Computed values

vdW-DF2 gives TaNb₂WO₈ (space group P1̄, no. 2) a DOS within ~0.4 eV of EF of 0.451 states/eV per atom.
rVV10 gives SnCd₃Se₂Te₂ (space group Pm, no. 6) an atomic volume of 27.8 Å³/atom.
GGA-PBEsol predicts that YGa2 (space group P6/mmm) (-1.5% uniaxial strain along [0001]) (remark: doubtful: two programs disagree under PBEsol) has a min. optical phonon freq. at Γ (imag. as negative) of 43.97 1/cm.
r²SCAN gives a sheet of Ta₃SnS₈ (remark: doubtful) a DOS within ~0.2 eV of EF of 0.451 states/eV per atom.